Compound, Symmetry, Case, Theory, Remark, Result
Bi2ScNaO6, "R3, #146", -, HSE06, -, lattice parameter a 5.581 Å; lattice parameter c 15.58 Å
TaMn3, P3m1, "neutral Mn vacancy (site 2 of 5), 36-atom cell, Ta-rich", r2SCAN, "not the ground state; doubtful: the cells may be in different spin or electronic states, so their differences needn't come from the stated change", ΔEf 1.7 eV